compound, space group, system, theory, remark, result
InPtLa, P-62m, "point defect Pb_In, 11.1% Pb", SCAN, -, DOS within ~0.4 eV of E_F 0.584 states/eV per atom
Al3Ru2Co, P-3m1, -, AM05, -, cell volume per atom 12.6 Å^3/atom
W3Nb, Cmmm, -, PET-MAD-S 1.6 (machine-learned potential), -, cell volume per atom 16.4 Å^3/atom
NiPtFeMn(11-20), R3m, 5.3 Å film, DFT-PBEsol, not the ground state, magnetic moment 1.83 μ_B/atom
LiSbTe2(100), P-421m, 7.3 Å film, DFT-PBEsol, -, CBM depth below vacuum 4.25 eV
NiFeMn(11-20), P3m1, 6.1 Å film, MACE-MPA-0 (machine-learned potential), -, surface energy σ 2.49 J/m2
ordered Ga0.5Al0.5As0.5Sb0.5(010), Cm, 6.3 Å film, HSE06@PBE, -, CBM depth below vacuum 4.28 eV
AlGaNAs, R3m, "neutral point defect V_N, 28-atom cell", DFT-PBE, -, DOS within ~0.4 eV of E_F 0.153 states/eV per atom
Rh2ZnTi, P4/mmm, -, LAK, -, DOS within ~0.4 eV of E_F 0.168 states/eV per atom
PtZrSi2, Pmma, "neutral point defect Zr_Pt, 32-atom cell, from the pure elements", DFT-PBE, doubtful: it includes the strain energy of another functional's geometry, defect formation enthalpy ΔH_f 1.06 eV
HfSi2N4, P21/m, -, DFT-PBEsol, -, avg. distance from Hf to its 4 NNs 2.033 Å
HfZrRu2Sb2, R3m, -, DFT-PBE, doubtful: it includes the strain energy of another functional's geometry, ΔE_f -0.47 eV/atom